Calculations on RbLaRu2O6 in P4/mmm with DFT-PBE yield a ρ of 6.886 g/cm³, a mean NN distance of 2.129 angstrom, a unit-cell parameter a of 4.034 angstrom, a c-axis lattice parameter of 7.744 angstrom and a mean bond length between the La site and its 12 nearest neighbours of 2.703 angstrom.

Calculations on NbBGe2 in R3m with DFT-PBEsol yield a ρ of 6.870 g/cm³, a mean NN distance of 2.372 angstrom, a unit-cell parameter a of 3.192 angstrom, a c-axis lattice parameter of 20.46 angstrom and a mean bond length between the Nb site and its 3 nearest neighbours of 2.278 angstrom.

With DFT (LDA), we obtain for GaBi in R-3m a ρ of 9.334 g/cm³, a mean NN distance of 3.158 angstrom, a unit-cell parameter a of 3.402 angstrom, a c-axis lattice parameter of 14.84 angstrom and a shortest Bi nearest-neighbor distance of 3.158 angstrom.

Experimentally, KCrS2 (R-3m) has a = 3.618, c = 21.16 Å (α-NaFeO2 type, hexagonal axes). Calculations on O3-potassium chromium disulfide with DFT-PBE yield a ρ of 3.123 g/cm³, a mean NN distance of 2.623 angstrom, a unit-cell parameter a of 3.668 angstrom, a c-axis lattice parameter of 21.25 angstrom and a mean bond length between the Cr site and its 6 nearest neighbours of 2.455 angstrom.

With DFT-PBEsol, we obtain for L11 NiCu a ρ of 9.371 g/cm³, a mean NN distance of 2.476 angstrom, a unit-cell parameter a of 2.476 angstrom, a c-axis lattice parameter of 12.24 angstrom and a mean bond length between the Ni site and its 12 nearest neighbours of 2.483 angstrom.

When ScPb2SbO6 (Fm-3m) is measured, a = 8.105 Å (double perovskite). Calculations on ScPb2SbO6 in Fm-3m with DFT-PBEsol yield a ρ of 8.484 g/cm³, a mean NN distance of 2.165 angstrom, a unit-cell parameter a of 8.093 angstrom and a mean bond length between the Sb site and its 6 nearest neighbours of 1.979 angstrom.

With DFT-PBEsol, we obtain for TlAlPAs in P3m1 a ρ of 5.650 g/cm³, a mean NN distance of 2.491 angstrom, a unit-cell parameter a of 4.099 angstrom, a c-axis lattice parameter of 6.811 angstrom and a mean bond length between the Tl site and its 4 nearest neighbours of 2.606 angstrom.

Measurements on NbSi2 (hexagonal, P6222) find a density of 5.7 g/cm³ (298 K). With DFT-PBEsol, we obtain for niobium disilicide in P6/mmm a ρ of 5.708 g/cm³, a mean NN distance of 2.556 angstrom, a unit-cell parameter a of 4.360 angstrom, a c-axis lattice parameter of 2.635 angstrom and a shortest Nb nearest-neighbor distance of 2.635 angstrom.

With DFT-PBE, we obtain for Li2GaAlTe4 in I-4 a ρ of 4.194 g/cm³, a mean NN distance of 2.682 angstrom, a unit-cell parameter a of 6.415 angstrom, a c-axis lattice parameter of 11.95 angstrom and a mean bond length between the Li site and its 4 nearest neighbours of 2.779 angstrom.

In experiments on WN (hexagonal, P-6m2), the density is 15940 kg/m³. Calculations on WN in P63mc with DFT-PBEsol yield a ρ of 16.42 g/cm³, a mean NN distance of 2.154 angstrom, a unit-cell parameter a of 5.673 angstrom, a c-axis lattice parameter of 5.741 angstrom and a mean bond length between the W site and its 6 nearest neighbours of 2.180 angstrom.

With DFT-PBE, we obtain for CoPd in R-3m a ρ of 10.27 g/cm³, a mean NN distance of 2.648 angstrom, a unit-cell parameter a of 2.680 angstrom, a c-axis lattice parameter of 12.89 angstrom and a mean bond length between the Co site and its 12 nearest neighbours of 2.664 angstrom.

Measurements on CdO (Fm-3m) find a density of 8.15 g/cm³ (rock-salt) and a = 4.69 Å (sodium chloride structure, 298 K). With DFT-PBEsol, we obtain for rock-salt cadmium oxide a ρ of 8.179 g/cm³, a mean NN distance of 2.354 angstrom, a unit-cell parameter a of 4.707 angstrom and a mean bond length between the Cd site and its 6 nearest neighbours of 2.354 angstrom.

Calculations on BiVSe2Te2 in P2/m with PBE+D3(BJ) yield a ρ of 7.092 g/cm³, a mean NN distance of 2.628 angstrom, a unit-cell parameter a of 5.825 angstrom, a unit-cell parameter b of 3.733 angstrom, a c-axis lattice parameter of 7.251 angstrom and an interaxial angle β in the conventional cell of 91.59 deg.

With DFT-PBEsol, we obtain for MgZnHf2O6 in R3 a ρ of 7.917 g/cm³, a mean NN distance of 2.028 angstrom, a unit-cell parameter a of 5.302 angstrom, a c-axis lattice parameter of 14.02 angstrom and a mean bond length between the Hf site and its 6 nearest neighbours of 2.083 angstrom.

Calculations on Ca3ZrCAs2 in P-6m2 with DFT-PBEsol yield a ρ of 3.735 g/cm³, a mean NN distance of 2.610 angstrom, a unit-cell parameter a of 4.135 angstrom, a c-axis lattice parameter of 11.21 angstrom and a mean bond length between the Zr site and its 3 nearest neighbours of 2.387 angstrom.

Calculations on Ru2AuGa in P4/mmm with DFT-PBEsol yield a ρ of 13.49 g/cm³, a mean NN distance of 2.608 angstrom, a unit-cell parameter a of 2.996 angstrom, a c-axis lattice parameter of 6.430 angstrom and a mean bond length between the Ru site and its 13 nearest neighbours of 2.780 angstrom.

Calculations on Mn2Mo in P63/mmc with DFT-PBE yield a ρ of 9.218 g/cm³, a mean NN distance of 2.455 angstrom, a unit-cell parameter a of 4.704 angstrom, a c-axis lattice parameter of 7.739 angstrom and a mean bond length between the Mn site and its 6 nearest neighbours of 2.370 angstrom.

With DFT-PBE, we obtain for TaMoN2 in P3m1 a ρ of 10.00 g/cm³, a mean NN distance of 1.972 angstrom, a unit-cell parameter a of 3.107 angstrom, a c-axis lattice parameter of 12.11 angstrom and a mean bond length between the Mo site and its 4 nearest neighbours of 2.039 angstrom.

Experimentally, BaSnO3 (Pm-3m) has a density of 7.232 g/cm³ (perovskite type, X-ray cell volume) and a = 4.115 Å (cubic perovskite). With DFT-PBE, we obtain for cubic BaSnO3 in Pm-3m a ρ of 6.902 g/cm³, a mean NN distance of 2.264 angstrom, a unit-cell parameter a of 4.182 angstrom and a mean bond length between the Sn site and its 6 nearest neighbours of 2.091 angstrom.

Experiment gives unstrained C (diamond, Fd-3m) a density of 3.5 g/cm³ (CVD). Calculations on cubic diamond (carbon) (biaxial ε∥ = +1%, (001) plane) with DFT-PBE yield a ρ of 3.436 g/cm³, a mean NN distance of 1.556 angstrom, a shortest center-to-vertex distance in the C coordination polyhedron of 1.556 angstrom, a first-shell C bond distance (max.) of 1.556 angstrom and an out-of-plane strain ε⊥ for the (001) orientation of -0.238 %.

With DFT-PBE, we obtain for InGaSbAs in R3m a ρ of 5.263 g/cm³, a mean NN distance of 2.654 angstrom, a unit-cell parameter a of 4.384 angstrom, a c-axis lattice parameter of 21.68 angstrom and a mean bond length between the Sb site and its 4 nearest neighbours of 2.759 angstrom.

With DFT-PBE, we obtain for HfGeO4 in Cmmm a ρ of 7.743 g/cm³, a mean NN distance of 1.959 angstrom, a unit-cell parameter a of 6.564 angstrom, a unit-cell parameter b of 6.700 angstrom, a c-axis lattice parameter of 3.074 angstrom and a mean bond length between the Hf site and its 6 nearest neighbours of 2.074 angstrom.

Calculations on Pb2SnNb3O9 in P-3m1 with DFT-r2SCAN yield a ρ of 7.943 g/cm³, a mean NN distance of 2.191 angstrom, a unit-cell parameter a of 5.744 angstrom, a c-axis lattice parameter of 6.994 angstrom and a mean bond length between the Nb site and its 6 nearest neighbours of 2.027 angstrom.

Calculations on GaB3N2P2 in P3m1 with DFT-PBEsol yield a ρ of 3.929 g/cm³, a mean NN distance of 1.799 angstrom, a unit-cell parameter a of 3.046 angstrom, a c-axis lattice parameter of 10.11 angstrom and a mean bond length between the Ga site and its 4 nearest neighbours of 1.916 angstrom.

With DFT-PBEsol, we obtain for Cs2AuCl4 in I4/mmm a ρ of 4.507 g/cm³, a mean NN distance of 2.780 angstrom, a unit-cell parameter a of 5.229 angstrom, a c-axis lattice parameter of 16.30 angstrom and a mean first-shell distance ⟨R⟩ for the Cl site of 2.558 angstrom.

With DFT (LDA), we obtain for AgH2AlCO5 in Imma a ρ of 4.019 g/cm³, a mean NN distance of 1.338 angstrom, a unit-cell parameter a of 5.666 angstrom, a unit-cell parameter b of 6.644 angstrom, a c-axis lattice parameter of 10.05 angstrom and a mean bond length between the Ag site and its 6 nearest neighbours of 2.414 angstrom.

With DFT-r2SCAN, we obtain for Ba3HfTi2O9 in P4/mmm (15 GPa) a ρ of 7.392 g/cm³, a mean NN distance of 2.119 angstrom and a mean bond length between the Hf site and its 6 nearest neighbours of 2.012 angstrom.

With DFT-PBEsol, we obtain for RhPtGa2 in P4/mmm a ρ of 12.88 g/cm³, a mean NN distance of 2.629 angstrom, a unit-cell parameter a of 3.131 angstrom, a c-axis lattice parameter of 5.752 angstrom and a mean bond length between the Ga site and its 14 nearest neighbours of 2.814 angstrom.

Calculations on Co6Al2C in P4/mmm with DFT-PBEsol yield a ρ of 7.485 g/cm³, a mean NN distance of 2.115 angstrom, a unit-cell parameter a of 3.671 angstrom, a c-axis lattice parameter of 6.909 angstrom and a mean first-shell distance ⟨R⟩ for the Co site of 2.371 angstrom.

In experiments on BiPd (sobolevskite, P63/mmc), the density is 11.88 g/cm³ (X-ray density). With DFT-r2SCAN, we obtain for BiPd in Pm-3m a ρ of 12.34 g/cm³, a mean NN distance of 3.021 angstrom, a unit-cell parameter a of 3.489 angstrom and a shortest Pd nearest-neighbor distance of 3.021 angstrom.

Calculations on Zr2S2TeSe in P3m1 with PBE+D3(BJ) yield a ρ of 5.197 g/cm³, a mean NN distance of 2.631 angstrom, a unit-cell parameter a of 3.715 angstrom, a c-axis lattice parameter of 24.23 angstrom and a mean bond length between the Zr site and its 6 nearest neighbours of 2.674 angstrom.

With DFT-PBEsol, we obtain for Mn6AgNi in P4/mmm (remark: doubtful) a ρ of 9.230 g/cm³, a mean NN distance of 2.445 angstrom, a unit-cell parameter a of 3.532 angstrom, a c-axis lattice parameter of 7.156 angstrom and a mean bond length between the Ag site and its 12 nearest neighbours of 2.568 angstrom.